DFT results

With PET-MAD (a learned potential), we obtain for a Σ11(113) grain boundary in Mo with its roomy atom taken out and S for its tight atom a segregation energy per defect of -1.36 eV and a GB excess volume of 0.982 angstrom. Calculations on a (10-11) GB in Ru with S substituting for Ru at the site of small Voronoi volume with r2SCAN (our DFT code, relaxing) yield a segregation energy per defect of -1.33 eV, a GB excess volume of 0.903 angstrom and an area-specific resistance of 0.8683 fΩ m². Calculations on a Mo Σ3(112) grain boundary with C at interstitial site 2 and a vacancy at the tight site (2-fold supercell) with r2SCAN (our DFT code, on a learned potential's structure, mesh ang: 32) yield a segregation energy per defect of -1.25 eV. Calculations on a Σ9(114) grain boundary in Cu with C in hole 1 with LDA (VASP, on a learned potential's structure) yield a segregation energy per defect of -0.338 eV and a GB energy of 0.608 J m-2. Calculations on a Σ5(310) grain boundary in Cu with S in hole 1 and S for its tight atom with PET-MAD (a learned potential) yield a segregation energy per defect of -0.879 eV and a GB excess volume of 1.86 angstrom.